Simulation summary

- WHfS2Se2 (No. 156), 1:1 superlattice: DFT (LDA) volume 20.0 Å³/atom
- PtNi2Cu (P3m1): PET-OMat-S (machine-learned potential) volume 12.6 Å³/atom